reactant complex of the gas-phase ligand exchange Ir(acac)(CO)2 + AlCl3 → IrCl(CO)2 + Al(acac)Cl2, singlet; acac: acetylacetonate by ωB97X-D3(BJ) -> Al-O distance (bond that the reaction forms) 1.87 Å, Al-O Mayer bond order (bond that the reaction forms) 0.59
transition state of the gas-phase reaction Al(CH3CH(CH3)O)(CH3)2 + HOSiH2OSiH2OH → Al(OSiH2OSiH2OH)(CH3CH(CH3)O)(CH3) + CH4, singlet path, step 2 of 2; path: direct proton transfer from the second OH; second reactant: a molecular model of a pair of neighbouring silanols; surface modeled: silica by ωB97X-D3(BJ) -> Al-O distance (bond that the reaction forms) 1.90 Å, Al-O Mayer bond order (bond that the reaction forms) 0.62, H-C distance (bond that the reaction forms) 1.10 Å, H-C Mayer bond order (bond that the reaction forms) 0.99, H-O distance (bond that the reaction forms) 1.23 Å, H-O Mayer bond order (bond that the reaction forms) 0.44
reactant complex of the gas-phase ligand exchange Ir(acac)(CO)2 + Al(C2H5)3 → Ir(C2H5)(CO)2 + Al(C2H5)2(acac), singlet; acac: acetylacetonate by ωB97X-D3(BJ) -> Al-O distance (bond that the reaction forms) 2.02 Å, Al-O Mayer bond order (bond that the reaction forms) 0.36
the gas-phase reaction Al(CH3CH(CH3)O)(CH3)2 + Si(OH)(OSiH3)3 → Al(OSi(OSiH3)3)(CH3)2 + CH3CH(CH3)OH, second reactant: a molecular model of a lone silanol; surface modeled: silica by ωB97X-D3(BJ) -> Al-O distance (reacting bond in the first reactant) 1.70 Å, Al-O Mayer bond order (reacting bond in the first reactant) 1.14, Hirshfeld charge on the Al in the first reactant 0.61 e, H-O distance (reacting bond in the second reactant) 0.96 Å, H-O Mayer bond order (reacting bond in the second reactant) 0.93
second transition state in the aqueous cleavage of the Al-O bond of Al(OH)2(H2O)-OSi(OH)3 (a cluster model of a silicate of Al) by Cl⁻, 3 further explicit waters, etchant at 1 mol/L, a path on which the metal first binds the new group; at this point: Al-O breaks by B3LYP-D4/C-PCM -> Al-O distance (bond to the leaving group) 2.355 Å, magnitude of the imaginary frequency 77 cm-1
transition state of the gas-phase reaction Al(CH3CH(CH3)O)(CH3)2 + cyclo[CH2SiH2CH2SiH2] → Al(CH2SiH2CH2SiH2OCH(CH3)2)(CH3)2, singlet path; second reactant: a molecular model of a carbosilane ring of two Si; surface modeled: a low-k organosilicate by ωB97X-D3(BJ) (remark: another of the model's groups binds in the highest saddle, which may lie too low) -> Al-O distance (breaking bond) 1.80 Å, Al-O Mayer bond order (breaking bond) 0.67, Si-C distance (breaking bond) 2.09 Å, Si-C Mayer bond order (breaking bond) 0.71, Al-C distance (forming bond) 2.16 Å, Al-C Mayer bond order (forming bond) 0.50
gaseous Al(OMe)⁺, doublet, cation of: methoxoaluminium by ωB97X-D3(BJ) -> Al-O distance 1.597 Å
gaseous AlOBr, name: bromooxoaluminium by ωB97X-D3(BJ) -> Al-O distance 1.591 Å, Al-Br distance 2.202 Å, Br-Al-O angle 180 degrees
reactant complex of the gas-phase ligand exchange Rh(acac)3 + AlH3 → RhH(acac)2 + AlH2(acac), singlet; acac: acetylacetonate by ωB97X-D3(BJ) -> Al-O distance (bond that the reaction forms) 1.98 Å, Al-O Mayer bond order (bond that the reaction forms) 0.43
homogeneous gas-phase protolytic reaction between AlF3 and H2O2 producing Al(OOH)F2 and HF by ωB97X-D3(BJ) -> Al-O distance (new bond in the first product) 1.76 Å, Al-O Mayer bond order (new bond in the first product) 1.42, Hirshfeld charge on the Al in the first product 0.72 e, H-F distance (new bond in the second product) 0.93 Å, H-F Mayer bond order (new bond in the second product) 0.97
gaseous Al(O2CH), name: (formato)aluminium by ωB97X-D3(BJ) -> Al-O distance (center to ligand) 2.032 Å, O-Al-O angle 65 degrees
transition state of the gas-phase ligand exchange Al(CH3CH(CH3)O)(CH3)2 + Si2H6 → AlH(CH3)2 + CH3CH(CH3)OSiH2SiH3, along the singlet reaction coordinate by ωB97X-D3(BJ) -> Al-O distance (breaking bond) 1.80 Å, Al-O Mayer bond order (breaking bond) 0.67, Si-H distance (breaking bond) 1.63 Å, Si-H Mayer bond order (breaking bond) 0.59, Al-H distance (forming bond) 1.77 Å, Al-H Mayer bond order (forming bond) 0.37
gaseous Al(O)H⁺, doublet, cation of: hydridooxoaluminium by ωB97X-D3(BJ) -> Al-O distance 1.706 Å, Al-H distance 1.543 Å, H-Al-O angle 180 degrees
gas-phase reaction Al(CH3CH(CH3)O)(CH3)2 + cyclo[OSiH2OSiH2OSiH2OSiH2] → Al(OSiH2OSiH2OSiH2OSiH2OCH(CH3)2)(CH3)2, second reactant: a molecular model of a siloxane ring of four Si; surface modeled: silica by ωB97X-D3(BJ) -> Al-O distance (reacting bond in the first reactant) 1.70 Å, Al-O Mayer bond order (reacting bond in the first reactant) 1.14, Hirshfeld charge on the Al in the first reactant 0.61 e, Si-O distance (reacting bond in the second reactant) 1.63 Å, Si-O Mayer bond order (reacting bond in the second reactant) 1.12, Hirshfeld charge on the Si at the reaction site in the second reactant 0.5 e
transition state of the gas-phase ligand exchange Ir(acac)(CO)2 + AlCl3 → IrCl(CO)2 + Al(acac)Cl2, singlet path, step 1 of 2; acac: acetylacetonate by ωB97X-D3(BJ) -> Al-O distance (bond that the reaction forms) 1.80 Å, Al-O Mayer bond order (bond that the reaction forms) 0.71
reactant complex of the gas-phase ligand exchange Cu(P(CH3)3)(acac) + AlH3 → CuH(P(CH3)3) + AlH2(acac), singlet; acac: acetylacetonate by ωB97X-D3(BJ) -> Al-O distance (bond that the reaction forms) 1.88 Å, Al-O Mayer bond order (bond that the reaction forms) 0.54
homogeneous gas-phase protolytic reaction between Al(CH3)3 and HCOOH producing Al(HCOO)(CH3)2 and CH4 by ωB97X-D3(BJ) -> Al-O distance (new bond in the first product) 1.94 Å, Al-O Mayer bond order (new bond in the first product) 1.17, Hirshfeld charge on the Al in the first product 0.56 e, H-C distance (new bond in the second product) 1.10 Å, H-C Mayer bond order (new bond in the second product) 1.00
second transition state in the aqueous cleavage of the Al-O bond of [Al(OH)3-OSi(OH)3]⁻ (a cluster model of a silicate of Al) by H2O2 (keeping its O-O bond), 3 further explicit waters, etchant at 1 mol/L, a path on which the metal first binds the new group; at this point: 2 H transfers by B3LYP-D4/C-PCM -> Al-O distance (bond to the leaving group) 1.950 Å, magnitude of the imaginary frequency 332 cm-1
an intermediate of the gas-phase ligand exchange Al(CH3CH(CH3)O)(CH3)2 + SiH2Cl2 → Al(CH3)2Cl + SiH2ClOCH(CH3)2, singlet, with both the old and the new bonds, off the path by ωB97X-D3(BJ) -> Al-O distance (bond that the reaction breaks) 1.82 Å, Al-O Mayer bond order (bond that the reaction breaks) 0.65, Si-Cl distance (bond that the reaction breaks) 2.21 Å, Si-Cl Mayer bond order (bond that the reaction breaks) 0.79, Al-Cl distance (bond that the reaction forms) 2.34 Å, Al-Cl Mayer bond order (bond that the reaction forms) 0.54
gaseous Al(OH2)⁺, singlet, cation of: aquaaluminium by ωB97X-D3(BJ) -> Al-O distance 2.067 Å
third transition state in the aqueous cleavage of the Al-O bond of [Al(OH)3-OSi(OH)3]⁻ (a cluster model of a silicate of Al) by HF with H3O⁺, 3 further explicit waters, etchant at 1 mol/L, its parts already together, a path on which the metal first binds the new group; at this point: Al-O breaks by B3LYP-D4/C-PCM -> Al-O distance (bond to the leaving group) 2.442 Å, magnitude of the imaginary frequency 63 cm-1
second transition state in the aqueous cleavage of the Al-O bond of Al(OH)2(H2O)-OSi(OH)3 (a cluster model of a silicate of Al) by HO2⁻ (keeping its O-O bond), 3 further explicit waters, etchant at 1 mol/L, a path on which the metal first binds the new group; at this point: 2 H transfers by B3LYP-D4/C-PCM -> Al-O distance (bond to the leaving group) 1.951 Å, magnitude of the imaginary frequency 327 cm-1
the gas-phase reaction Al(CH3CH(CH3)O)(CH3)2 + HOSiH2OSiH2OH → Al(OSiH2OSiH2OH)(CH3)2 + CH3CH(CH3)OH, second reactant: a molecular model of a pair of neighbouring silanols; surface modeled: silica by ωB97X-D3(BJ) -> Al-O distance (reacting bond in the first reactant) 1.70 Å, Al-O Mayer bond order (reacting bond in the first reactant) 1.14, Hirshfeld charge on the Al in the first reactant 0.61 e, H-O distance (reacting bond in the second reactant) 0.97 Å, H-O Mayer bond order (reacting bond in the second reactant) 0.93
product complex of the gas-phase ligand exchange Cu(acac)2 + AlH3 → CuH(acac) + AlH2(acac), doublet; acac: acetylacetonate by ωB97X-D3(BJ) -> Al-O distance (bond that the reaction forms) 1.84 Å, Al-O Mayer bond order (bond that the reaction forms) 1.33
gas-phase reaction Al(CH3CH(CH3)O)(CH3)2 + Si(O)(OSiH3)2 → Al(OSi(OSiH3)2(OCH(CH3)2))(CH3)2, second reactant: a molecular model of a silanone, which is an Si=O; surface modeled: silica by ωB97X-D3(BJ) -> Al-O distance (reacting bond in the first reactant) 1.70 Å, Al-O Mayer bond order (reacting bond in the first reactant) 1.14, Hirshfeld charge on the Al in the first reactant 0.61 e
gaseous Al(O)H⁻, doublet, anion of: hydridooxoaluminium by ωB97X-D3(BJ) -> Al-O distance 1.640 Å, Al-H distance 1.663 Å, H-Al-O angle 126 degrees
homogeneous gas-phase protolytic reaction between Al(CH3)2Cl and HCOOH producing Al(HCOO)(CH3)2 and HCl by ωB97X-D3(BJ) -> Al-O distance (new bond in the first product) 1.94 Å, Al-O Mayer bond order (new bond in the first product) 1.17, Hirshfeld charge on the Al in the first product 0.56 e, H-Cl distance (new bond in the second product) 1.28 Å, H-Cl Mayer bond order (new bond in the second product) 0.99
the product complex of the gas-phase reaction Al(CH3CH(CH3)O)(CH3)2 + Si(OCH3)(OSiH3)3 → Al(OSi(OSiH3)3)(CH3)2 + CH3CH(CH3)OCH3, singlet; second reactant: a molecular model of a methoxy group; surface modeled: silica by ωB97X-D3(BJ) -> Al-O distance (bond that the reaction breaks) 1.96 Å, Al-O Mayer bond order (bond that the reaction breaks) 0.46, C-O distance (bond that the reaction breaks) 3.63 Å, C-O Mayer bond order (bond that the reaction breaks) 0.00, Al-O distance (bond that the reaction forms) 1.76 Å, Al-O Mayer bond order (bond that the reaction forms) 0.93
the second transition state in the aqueous cleavage of the Al-O bond of Al(OH)2(H2O)-OSi(OH)3 (a cluster model of a silicate of Al) by HCl, 3 further explicit waters, etchant at 1 mol/L, its parts already together, a path on which the metal first binds the new group; at this point: H transfer by B3LYP-D4/C-PCM -> Al-O distance (bond to the leaving group) 1.918 Å, magnitude of the imaginary frequency 595 cm-1
reactant complex of the gas-phase protolysis Al(CH3CH(CH3)O)(CH3)2 + HCOOH → Al(HCOO)(CH3)2 + CH3CH(CH3)OH, multiplicity = 1 by ωB97X-D3(BJ) -> Al-O distance (bond that the reaction breaks) 1.75 Å, Al-O Mayer bond order (bond that the reaction breaks) 0.96, H-O distance (bond that the reaction breaks) 0.99 Å, H-O Mayer bond order (bond that the reaction breaks) 0.88, Al-O distance (bond that the reaction forms) 2.08 Å, Al-O Mayer bond order (bond that the reaction forms) 0.35
product complex of the gas-phase ligand exchange Ni(acac)2 + AlH3 → NiH(acac) + AlH2(acac), triplet; acac: acetylacetonate by ωB97X-D3(BJ) -> Al-O distance (bond that the reaction forms) 1.83 Å, Al-O Mayer bond order (bond that the reaction forms) 1.39
product complex of the gas-phase ligand exchange Al(CH3CH(CH3)O)(CH3)2 + Zn(C2H5)2 → Al(C2H5)(CH3)2 + Zn(CH3CH(CH3)O)(C2H5), multiplicity = 1 by ωB97X-D3(BJ) -> Al-O distance (bond that the reaction breaks) 1.82 Å, Al-O Mayer bond order (bond that the reaction breaks) 0.58, Zn-C distance (bond that the reaction breaks) 3.59 Å, Zn-C Mayer bond order (bond that the reaction breaks) 0.00, Al-C distance (bond that the reaction forms) 1.97 Å, Al-C Mayer bond order (bond that the reaction forms) 1.02